Hf2 O8 Pb1 Si1 (space group #119) / GGA-PBE / average volume per atom: 12.5 Å³ per atom